Task: estimate the GGA-PBEsol result for In substituting for Ga (site 3 of 3) in Y2CoGa8 (P4/mmm) (12.5% In).
Answer: average DOS within approximately ±0.4 eV of the Fermi level 0.338 states/eV per atom

Task: estimate the r²SCAN result for a (10-10) slab of Pd2As (P-62m, No. 189) (film 5.8 angstroms in thickness).
Answer: E_vac − E_F 4.7 eV

Task: estimate the GGA-PBEsol result for In2PAs (P3m1).
Answer: ΔH_f -0.2 eV atom⁻¹

In experiments on the (110) surface of GaP (F-43m), the surface energy is 0.94 J/m² ((110) face, fracture energy, fracture experiments).
Task: estimate the GGA-PBE result for a (1 1 0) slab of GaP (film 3.9 angstroms in thickness).
Answer: surface energy γ 0.6 J/m2

Task: estimate the r²SCAN result for a (1 0 0) slab of CoCu (C2/m, No. 12) (film 4.0 angstroms in thickness).
Answer: average DOS within approximately ±0.2 eV of the Fermi level 0.783 states/eV per atom, spin polarization near E_F -62.27 % and max. atomic spin moment m_s 1.849 μB

Task: estimate the GGA-PBEsol result for the (11-20) surface of Mg2Zn2S3Se (P3m1) (3.9 Å film).
Answer: calculated energy gap 3.0 eV

Task: estimate the GGA-PBE result for the (10-10) surface of 4H-ZnS (P63mc) (6.7 Å film).
Answer: surface energy γ 0.5 J/m2

Task: estimate the r²SCAN result for the (010) surface of InGaAlBSb4 (Cm) (10.7 Å film).
Answer: conduction band minimum below the vacuum level 4.1 eV